Calculated properties

[hybrid DFT (HSE06)] MgHg2STe2 [I-4m2], +0.5% biaxial strain parallel to (110): computed band gap = 0.94 eV
[AM05] Ag2CaGe2 [I4/mmm], biaxially strained by +4.5% in the (001) plane, cell otherwise fixed: density of states within about 0.2 eV of the Fermi energy = 0.319 states/eV per atom
[SevenNet-0 (machine-learned potential)] AlCo2Nb2 [Immm]: bulk modulus K = 185 GPa
[DFT (PBEsol)] Co4Si5 [I4/mmm]: ρ_calc = 6.309 g/cc, average nearest-neighbor distance = 2.332 Å, a = 7.402 Å, unit cell dimension c = 3.614 Å, mean distance d_avg of the 12 nearest atoms from the Si site = 2.467 Å
[DFT (r2SCAN)] SbGaF6 [R-3]: average volume per atom = 14.1 Å³ per atom
[DFT (r2SCAN)] B2 AlIr, under uniaxial strain of +1.5% in the [001] direction, other dimensions fixed: average nearest-neighbor distance = 2.606 Å, shortest Ir nearest-neighbour distance = 2.606 Å, first-shell Ir bond distance (max.) = 2.606 Å
[hybrid DFT (HSE06)] GaAgSe2 [P-4m2]: computed band gap = 0.94 eV; vs experiment: GaAgSe2 (I-42d): band gap = 1.8 eV
[DFT (r2SCAN)] Al5RhZr [P4/mmm]: formation energy from the elements = -0.69 eV atom⁻¹
[hybrid DFT (HSE06)] Nb5Si3 [I4/mcm], -1.2% biaxial strain in the (110) plane: computed band gap = 0.00 eV; vs experiment: unstrained Nb5Si3 (I4/mcm): band gap = 0 eV (metallic, no gap)
[DD-r²SCANH] In2Si2O7 [P21/c]: computed band gap = 6.16 eV
[DFT (PBEsol)] Mg2ZnAl2 [P2/m]: ρ_calc = 3.071 g/cc, average nearest-neighbor distance = 2.779 Å, mean distance d_avg of the 12 nearest atoms from the Zn site = 2.992 Å
[G0W0+BSE] LiRbGeF6 [P312]: E_B of the lowest-lying direct exciton = 3.213 eV, energy of the lowest optically active exciton = 8.577 eV, RI at 589 nm (incl. excitons) = 1.383
[hybrid DFT (HSE06)] Sc2SbTe [Pmmn]: density of states within about 0.2 eV of the Fermi energy = 0.389 states/eV per atom
[PBEsol0] Pb3SSe2 [P-3m1], -1.5% biaxial strain parallel to (0001): computed band gap = 0.92 eV
[DFT (r2SCAN)] Sr2Ga2Bi [Cmmm], +2% biaxial strain in the (001) plane: density of states within about 0.2 eV of the Fermi energy = 0.524 states/eV per atom, ΔE vs. the undeformed cell = 5.703 meV per atom, mean in-plane stress σ_∥ (positive = tensile) = 1.499 GPa
[SevenNet-l3i5 (machine-learned potential)] SnRh [Pnma], biaxially strained by +2.4% in the (100) plane, cell otherwise fixed (remark: doubtful: it relaxed to a cell whose proportions differ from the given one's by over 8%): ΔE vs. the undeformed cell = 16.09 meV per atom, mean in-plane stress σ_∥ (positive = tensile) = 5.352 GPa